First-principles data

Formula & Symmetry & System & Theory & Remark & Result & measured \\
\hline
trigonal Ge₂Sc₂Te₅ & P3̄m1, No. 164 & - & HSE03 & - & theoretical electronic band gap 0.99 eV & - \\
Ga4AlP5 & Imm2 & -1.2% biaxial strain in the (001) plane & HSE06@PBE & - & theoretical electronic band gap 2.17 eV & - \\
tetragonal Y₂VB₂ & P4₂/mnm, No. 136 & - & GGA-PBE & - & mean atomic volume 18.0 Å^3/atom & - \\
monoclinic CaLa₂SnO₆ & P2₁/c, No. 14 & - & MACE-MPA-0 (machine-learned potential) & without LO-TO splitting & highest phonon wavenumber at q = 0 (without LO–TO splitting) 588 cm^-1 & - \\
monoclinic InGaAl₂P₄ & Pm, No. 6 & +2.25% shear, axes [001] and [100] & PBE0@PBE & - & theoretical electronic band gap 2.72 eV & - \\
rhombohedral CdCrS₂ & R3m, No. 160 & same cell size and shape as CdCrSe₂ & LDA & - & mean density of states in a window of roughly ±0.2 eV centred on EF 0.604 states/eV per atom; average band velocity magnitude at EF 2.465 10⁵ m/s; spin polarization near the Fermi level 100 %; max. atomic spin moment ms 3.746 μB & - \\
rhombohedral Nb₃Mn₃Al₂ & R3m, No. 160 & - & GGA-PBE & - & mean atomic volume 14.8 Å^3/atom & - \\
chalcopyrite MgSiAs₂ & I4̄2d, No. 122 & - & GGA-PBEsol & - & lowest optical phonon frequency at Γ (imaginary shown as negative) 71.12 cm^-1 & - \\
rhombohedral SnSi₆C₇ & R3m, No. 160 & -1.5% uniaxial strain parallel to [0001] & GGA-PBEsol & - & harmonic mean of the directional hole effective masses 0.628 m₀; strain energy per atom 3.948 meV/atom; uniaxial stress σ (positive in tension) -7.551 GPa & - \\
orthorhombic Ca₂ZnF₆ & Immm, No. 71 & - & HSE06@PBE & - & theoretical smallest direct gap 7.729 eV & - \\
orthorhombic TaVO₅ & Pnma, No. 62 & ε_biax = -3.6% in the (001) plane & HSE & - & theoretical smallest direct gap 3.501 eV & - \\
hexagonal FeGe & P6/mmm & spins ferromagnetic & revTPSS & - & mean density of states in a window of roughly ±0.4 eV centred on EF 0.774 states/eV per atom; spin polarization near the Fermi level -35.21 %; max. atomic spin moment ms 1.505 μB & FeGe (hexagonal, P6/mmm): ordered moment 1.67 μB (for Fe, 4.2 K) \\
cubic NaK₃S₂ & Fd3̄m, No. 227 & - & LDA & - & harmonic mean of the directional hole effective masses 2.539 m₀; C11 19.94 GPa; C12 24.04 GPa; C44 16.15 GPa & - \\
orthorhombic Ni₃Cu₃Sn₂ & Pmm2, No. 25 & ε_biax = -1% in the (001) plane & GGA-PBEsol & - & mean atomic volume 13.1 Å^3/atom & - \\
trigonal Zr₂S₃Te & P3m1, No. 156 & same cell size and shape as W₂S₃Te & PBE+D3(BJ) & - & theoretical electronic band gap 0.00 eV & - \\
tetragonal FeCo₂Ni & P4/mmm, No. 123 & +2% uniaxial deformation along [100], cell otherwise fixed & LDA & - & magnetic moment 1.49 μB per atom & - \\